First-principles data

formula & symmetry & case & theory & remark & ionization potential [eV] \\
\hline
ordered PtS$_{0.75}$Se$_{1.25}$ & - & two-dimensional (2D) nanosheet & HISS & doubtful & 6.57 \\
Zn$_{3}$S$_{2}$Te(11$\bar{2}$0) & P3m1 & 5.9 Å thin film & optB88-vdW & - & 5.80 \\
InCdBr$_{3}$(001) & Pnma & 15.1 Å thin film & r²SCAN & - & 5.94 \\
AgZnAsO4 & I-4 & (100) surface, 5.0 Å film & PBEsol & - & 6.61 \\
ordered Hg$_{0.2}$Zn$_{0.8}$Te(11$\bar{2}$0) & R3m & 8.7 Å thin film & r²SCAN & - & 5.40 \\
SrHOCl & P63mc & (11-20) surface, 6.2 Å film & PBEsol & - & 5.70 \\
BaAlSnH & P3m1 & (11-20) surface, 6.9 Å film & mTASK & - & 3.59 \\
CuGeSiP$_{3}$ & - & (010)-oriented slab, ≈8-Å-thick layer with the outermost P substituted by As, indices in the ordered crystal's lattice basis & r²SCAN & - & 5.18 \\